First-principles data

Within rev-vdW-DF2, the dissociation of adsorbed CH2CCH2 into adsorbed CH2CCH and H on Ru(10-11) (remark: this method missed its lab check) is found to have an activation barrier from the adsorbed reactant of 0.20 eV and an energy of the transition state relative to the gas-phase reactant of -2.72 eV.
the reaction Mo((CH3)3CN)2(C2H5)Cl* → Mo((CH3)3CN)2(C2H4)Cl* + H* on Mo(110) was studied in RPBE//rev-vdW-DF2 (remark: a bond is so stretched that an adsorbate may be little more than its pieces), where its activation barrier from the adsorbed reactant equals 0.79 eV.
Within RPBE//rev-vdW-DF2, the reaction NH2NH* → NHNH* + H* on Rh(111) precovered with 11.9 F per nm² (1.01 nm² cell) (remark: the barrier may be too high, as the path starts above the reactants' lowest state) is found to have an activation barrier from the adsorbed reactant of 3.26 eV, a reverse activation barrier from the separately adsorbed products of 1.86 eV and an energy of the transition state less that on the clean surface, both relative to the gas of 1.42 eV.
Within r2SCAN+rVV10//rev-vdW-DF2, the reaction (CH3)3CNH* → (CH3)3CN* + H* on Si-terminated hexagonal MoSi2(10-11) (remark: the same calculation in rev-vdW-DF2 missed its lab check) is found to have an activation barrier from the adsorbed reactant of 1.14 eV.
Within r2SCAN+rVV10//rev-vdW-DF2, the dissociation of adsorbed CH3CNHCH2 into adsorbed CH3CNHCH and H on Ir(111) (remark: the same calculation in rev-vdW-DF2 missed its lab check) is found to have an activation barrier from the adsorbed reactant of 0.44 eV.
Within r2SCAN+rVV10//rev-vdW-DF2, the reaction Ti(CH3)2Cp2* → Ti(CH2)(CH3)Cp2* + H* on Si-terminated C49-TiSi2(021) (axes a < c < b) (remark: the same calculation in rev-vdW-DF2 missed its lab check) is found to have an activation barrier from the adsorbed reactant of 1.32 eV and an energy of the transition state relative to the gas-phase reactant of -0.09 eV.
Within optB88-vdW//rev-vdW-DF2, the reaction AlH(EtCp)* → Al(EtCp)* + H* on Al/Ir-terminated IrAl(110) (remark: the same calculation in rev-vdW-DF2 missed its lab check; DFT didn't follow the whole path) is found to have an activation barrier from the adsorbed reactant of 0.67 eV.